{"compound": "wurtzite GaN", "space_group": "P63mc", "system": "Si on Ga's site next to a vacancy of N, net spin 1 μB at charge +3 and 0 μB at charge +2, in a metastable form at charge +3", "method": "HISS", "remark": "one charge is never the lowest (negative U); the pair isn't bound at some charges; such values missed their lab check", "lattice relaxation energy in charge state +3, starting from the relaxed structure of charge state +2 [eV]": 0.95, "Huang-Rhys parameter for charge state +3, from the relaxed geometry of charge state +2": 33, "effective phonon energy ħΩ in charge state +3, along the +3/+2 configuration coordinate [meV]": 26, "lattice relaxation energy in charge state +2, starting from the relaxed structure of charge state +3 [eV]": 1.05, "Huang-Rhys parameter for charge state +2, from the relaxed geometry of charge state +3": 31, "effective phonon energy ħΩ in charge state +2, along the +3/+2 configuration coordinate [meV]": 31}
{"compound": "wurtzite ZnO", "space_group": "P63mc", "system": "N on O's site, net spin 2 μB at charge +3 and 1 μB at charge +2", "method": "HISS", "remark": "one charge is never the lowest (negative U); such values missed their lab check", "lattice relaxation energy in charge state +3, starting from the relaxed structure of charge state +2 [eV]": 1.38, "Huang-Rhys parameter for charge state +3, from the relaxed geometry of charge state +2": 46, "effective phonon energy ħΩ in charge state +3, along the +3/+2 configuration coordinate [meV]": 27, "lattice relaxation energy in charge state +2, starting from the relaxed structure of charge state +3 [eV]": 1.51, "Huang-Rhys parameter for charge state +2, from the relaxed geometry of charge state +3": 47, "effective phonon energy ħΩ in charge state +2, along the +3/+2 configuration coordinate [meV]": 30}
{"compound": "baddeleyite-type HfO₂", "system": "C_O-Hᵢ complex, on the O site with 3 Hf neighbours at a mean 2.08 Å, net spin 0 μB at charge +3 and 1 μB at charge +2, in a metastable form at charge +2", "method": "HSE06 hybrid DFT", "remark": "it has rearranged away from the named sites; one charge is never the lowest (negative U); such values missed their lab check", "lattice relaxation energy in charge state +3, starting from the relaxed structure of charge state +2 [eV]": 1.21, "Huang-Rhys parameter for charge state +3, from the relaxed geometry of charge state +2": 40, "effective phonon energy ħΩ in charge state +3, along the +3/+2 configuration coordinate [meV]": 25, "effective phonon energy ħΩ in charge state +2, along the +3/+2 configuration coordinate [meV]": 26}
{"compound": "diamond cubic Si", "space_group": "Fd-3m", "system": "Ag on Si's site, net spin 1 μB at charge 0 and 2 μB at charge -1", "method": "DD-r2SCAN", "remark": "the spin is unsure; such values missed their lab check", "lattice relaxation energy in charge state 0, starting from the relaxed structure of charge state -1 [eV]": 0.08, "Huang-Rhys parameter for charge state 0, from the relaxed geometry of charge state -1": 4.8, "effective phonon energy ħΩ in charge state 0, along the 0/-1 configuration coordinate [meV]": 16, "lattice relaxation energy in charge state -1, starting from the relaxed structure of charge state 0 [eV]": 0.12, "Huang-Rhys parameter for charge state -1, from the relaxed geometry of charge state 0": 6.0, "effective phonon energy ħΩ in charge state -1, along the 0/-1 configuration coordinate [meV]": 19}
{"compound": "wurtzite AlN", "space_group": "P63mc", "system": "vacancy of Al, net spin 3 μB at charge 0 and 2 μB at charge -1", "method": "DD-r2SCAN", "remark": "such values missed their lab check", "lattice relaxation energy in charge state 0, starting from the relaxed structure of charge state -1 [eV]": 0.71, "Huang-Rhys parameter for charge state 0, from the relaxed geometry of charge state -1": 11, "effective phonon energy ħΩ in charge state 0, along the 0/-1 configuration coordinate [meV]": 57, "lattice relaxation energy in charge state -1, starting from the relaxed structure of charge state 0 [eV]": 0.71, "Huang-Rhys parameter for charge state -1, from the relaxed geometry of charge state 0": 10, "effective phonon energy ħΩ in charge state -1, along the 0/-1 configuration coordinate [meV]": 60}
{"compound": "beta-Si₃N₄", "system": "Tiᵢ, net spin 2 μB at charge +2 and 3 μB at charge +1", "method": "DD-r2SCAN", "remark": "such values missed their lab check", "lattice relaxation energy in charge state +2, starting from the relaxed structure of charge state +1 [eV]": 0.53, "Huang-Rhys parameter for charge state +2, from the relaxed geometry of charge state +1": 5.6, "effective phonon energy ħΩ in charge state +2, along the +2/+1 configuration coordinate [meV]": 81, "lattice relaxation energy in charge state +1, starting from the relaxed structure of charge state +2 [eV]": 0.52, "Huang-Rhys parameter for charge state +1, from the relaxed geometry of charge state +2": 5.6, "effective phonon energy ħΩ in charge state +1, along the +2/+1 configuration coordinate [meV]": 80}
{"compound": "α-quartz SiO₂", "system": "V_O-V_Si complex, net spin 0 μB at charge 0 and 1 μB at charge -1, in a metastable form at charge -1", "method": "HSE06 hybrid DFT", "remark": "a lower electronic state was found; such values missed their lab check", "lattice relaxation energy in charge state 0, starting from the relaxed structure of charge state -1 [eV]": 3.12, "lattice relaxation energy in charge state -1, starting from the relaxed structure of charge state 0 [eV]": 4.28}
{"compound": "Ge", "system": "Os_Ge, net spin 0 μB at charge 0 and 1 μB at charge -1", "method": "HSE06 hybrid DFT", "remark": "from an extrapolated curve; such values missed their lab check", "lattice relaxation energy in charge state -1, starting from the relaxed structure of charge state 0 [eV]": 0.10, "Huang-Rhys parameter for charge state -1, from the relaxed geometry of charge state 0": 9.0}